Calculated properties

Q: What does PBE+D3(BJ) give for In2SbAsSeTe5 [#6] (+2% biaxial strain in (001), no Poisson relaxation)?
A: The average nearest-neighbor distance is 2.915 angstrom, the shortest Te–X distance (X in the first shell) is 2.796 angstrom and the longest Te–X distance (X = first-shell neighbor) is 3.132 angstrom.

Q: What does DFT (r2SCAN) give for Co3Ni [P2/m]?
A: The magnetization M is 1.47 μ_B/atom.

Q: What does DFT-PBE give for TaNi3 [#59] (uniaxial strain ∥ [001]: -3.6%)?
A: The calculated VBM–CBM gap is 0.00 eV.

Task: estimate the DFT-PBEsol result for InGaAlSb3 [#8].
Answer: wavenumber of the lowest-lying optical phonon at the Brillouin zone centre (negative if imaginary) 44.71 cm⁻¹